First-principles data

Ta3ZnN in Cmcm was studied in PBEsol, where its density of states within about 0.2 eV of the Fermi level equals 0.404 states/eV per atom.

Within PBEsol, TiNiCo$_{2}$ in P4/mmm (at p = 5 GPa) is found to have a density of states within about 0.2 eV of the Fermi level of 0.984 states/eV per atom, a mean Fermi velocity of 2.369 10⁵ m/s, a spin polarisation near the Fermi level of -40.77 %, a largest spin moment on one atom of 0.817 μB, a magnetocrystalline anisotropy (positive for an easy axis) of 0.019 meV/atom and a magnetocrystalline anisotropy per volume (positive for an easy axis) of 0.277 MJ/m³.

MnNi$_{7}$ in Cmmm (with the lattice vectors of MnPd$_{7}$) was studied in optPBE-vdW, where its density of states within about 0.2 eV of the Fermi level equals 1.594 states/eV per atom, its spin polarisation near the Fermi level equals -76.54 % and its largest spin moment on one atom equals 3.795 μB.

Within optB88-vdW, Ni$_{5}$AgSe in P4/mmm (with the lattice vectors of Pd$_{5}$AgSe) is found to have a density of states within about 0.2 eV of the Fermi level of 1.715 states/eV per atom.

Within r2SCAN, Hf2Nb3N4 in P-3m1 is found to have a density of states within about 0.2 eV of the Fermi level of 0.316 states/eV per atom.

La$_{2}$Mn$_{2}$CSi$_{2}$ in C2/m was studied in LDA, where its density of states within about 0.2 eV of the Fermi level equals 0.867 states/eV per atom.

ScSn$_{2}$N$_{3}$ in P-3m1 was studied in HSE03, where its density of states within about 0.2 eV of the Fermi level equals 0.113 states/eV per atom.

TiMnSe4 in C2/m was studied in HSE06, where its density of states within about 0.2 eV of the Fermi level equals 0.206 states/eV per atom, its spin polarisation near the Fermi level equals 75.15 % and its largest spin moment on one atom equals 3.709 μB.

Within PBEsol, La$_{4}$As$_{2}$SbBi in P2/m (+2.4% axial strain along [100] at fixed cross-section) is found to have a density of states within about 0.2 eV of the Fermi level of 0.153 states/eV per atom, an energy relative to the unstrained cell of 5.486 meV/atom and a uniaxial stress, positive in tension of 2.346 GPa.

Sc$_{2}$Cu$_{6}$Ge in C2/m (+3% axial strain along [100] at fixed cross-section) was studied in AM05, where its density of states within about 0.2 eV of the Fermi level equals 0.561 states/eV per atom.

Within r2SCAN, Pd8Li in I4/mmm (on the lattice of Pd8Cu) is found to have a density of states within about 0.2 eV of the Fermi level of 1.215 states/eV per atom, a shear modulus (Hill average) of 54.34 GPa, a Young's modulus (Hill average) of 146.8 GPa, an elastic constant C11 of 256.3 GPa, an elastic constant C12 of 92.77 GPa and an elastic constant C13 of 141.8 GPa.

Mo$_{2}$TiSiC$_{4}$ in P3m1 was studied in optB86b-vdW, where its density of states within about 0.2 eV of the Fermi level equals 0.528 states/eV per atom.

TaMoIrRh in Pmmm was studied in r2SCAN, where its density of states within about 0.2 eV of the Fermi level equals 0.743 states/eV per atom, its shear modulus (Hill average) equals 132.8 GPa, its Young's modulus (Hill average) equals 345.9 GPa, its Poisson's ratio (Hill average) equals 0.302, its longitudinal speed of sound in a polycrystal equals 5.469 km/s and its transverse speed of sound in a polycrystal equals 2.910 km/s.

La$_{2}$NiCu in P2$_{1}$/m was studied in LAK, where its density of states within about 0.2 eV of the Fermi level equals 0.872 states/eV per atom.

Within GAM, Hf4TiPt3 in Cmmm (on the lattice of Ta4TiPt3) is found to have a density of states within about 0.2 eV of the Fermi level of 0.880 states/eV per atom.

Within WC, Mg$_{2}$Ga$_{6}$N in Fm-3m (remark: doubtful) is found to have a density of states within about 0.2 eV of the Fermi level of 0.337 states/eV per atom.

AlGa in Cmcm (with the lattice vectors of AlSb) was studied in SG4 (remark: doubtful), where its density of states within about 0.2 eV of the Fermi level equals 0.660 states/eV per atom and its mean Fermi velocity equals 8.695 10⁵ m/s.

Fe$_{7}$Ge in I4/mmm was studied in HSE06, where its density of states within about 0.2 eV of the Fermi level equals 0.460 states/eV per atom, its spin polarisation near the Fermi level equals -49.12 % and its largest spin moment on one atom equals 3.107 μB.

Within r2SCAN, MgSn$_{3}$S$_{2}$Se$_{2}$ in R-3m is found to have a density of states within about 0.2 eV of the Fermi level of 0.033 states/eV per atom.

SnCdZn$_{2}$O$_{4}$ in P3m1 was studied in r2SCAN, where its density of states within about 0.2 eV of the Fermi level equals 0.064 states/eV per atom.

cesium hexafluoroiridate(IV) (Cs$_{2}$IrF$_{6}$) in Fm-3m (+3% (111) biaxial strain) was studied in AM05, where its density of states within about 0.2 eV of the Fermi level equals 0.919 states/eV per atom, its spin polarisation near the Fermi level equals -97.90 % and its largest spin moment on one atom equals 0.699 μB.

Ge$_{3}$SiC$_{2}$ in Cm (at p = 2.5 GPa) was studied in r2SCAN, where its density of states within about 0.2 eV of the Fermi level equals 0.059 states/eV per atom.

Within LDA, Ag$_{2}$Cu$_{3}$Al$_{5}$ in Cm (-2.4% biaxial strain parallel to (100), zero out-of-plane strain) is found to have a density of states within about 0.2 eV of the Fermi level of 0.221 states/eV per atom.

Within vdW-DF3-opt2, Sc$_{2}$SnN in P6$_{3}$/mmc is found to have a density of states within about 0.2 eV of the Fermi level of 0.322 states/eV per atom.

Fe3GeO4 in I-42m was studied in TM (remark: not the ground state), where its density of states within about 0.2 eV of the Fermi level equals 0.482 states/eV per atom, its spin polarisation near the Fermi level equals -100 % and its largest spin moment on one atom equals 3.644 μB.

Within r2SCAN, InPbTe$_{2}$ in P4/mmm is found to have a density of states within about 0.2 eV of the Fermi level of 0.377 states/eV per atom.

Within r2SCAN, ZrTaPd$_{8}$ in Cmmm is found to have a density of states within about 0.2 eV of the Fermi level of 0.953 states/eV per atom.

Ga$_{3}$PBiSb in P3m1 was studied in LDA, where its density of states within about 0.2 eV of the Fermi level equals 0.090 states/eV per atom.

HfV$_{3}$C$_{3}$Si in R3m was studied in r2SCAN+SOC, where its density of states within about 0.2 eV of the Fermi level equals 0.634 states/eV per atom.

Within OFR2, Pt$_{2}$Ni$_{3}$B$_{2}$ in C2/m (at p = 4.5 GPa) is found to have a density of states within about 0.2 eV of the Fermi level of 0.482 states/eV per atom.

MoPtCo$_{6}$ in P4/mmm was studied in OFR2, where its density of states within about 0.2 eV of the Fermi level equals 0.988 states/eV per atom, its spin polarisation near the Fermi level equals -49.94 % and its largest spin moment on one atom equals 1.591 μB.

SrPt$_{3}$B in P4mm was studied in TM, where its density of states within about 0.2 eV of the Fermi level equals 0.357 states/eV per atom.